Computed values

## Ca3V10O25 (P1)
DFT-HSE06 results
highest V on-site moment magnitude within atom-centered spheres: 0.71 μ_B